Calculated properties

Compound	System	Theory	Remark	Result
free-standing (111)-cut slab of CaF₂-type CeO2 (Fm-3m) containing 6 cation planes	p(1×2), clean surfaces, 2 substitutional La at Ce sites with 1 O vacancy per 102 Å² cell, dopants in the surface cation layer	LDA on r2SCAN+rVV10 geometries	not checked against measurements	solution energy (taking up hexagonal La2O3 and giving off fluorite CeO2) -0.337 eV per La; Δ(E_vac,near − E_vac,far) on doping (faces near to and far from the dopants) -0.19 eV
unsupported 6-cation-layer slab model of the rutile (P42/mnm) GeO2 (110) surface	p(2×1), clean surfaces, 2 substitutional La at Ge sites with 1 O vacancy per 36 Å² cell, dopants in the surface cation layer	PBEsol on r2SCAN+rVV10 geometries	not checked against measurements	solution energy (taking up hexagonal La2O3 and giving off rutile GeO2) -0.223 eV per La; Δ(E_vac,near − E_vac,far) on doping (faces near to and far from the dopants) -3.34 eV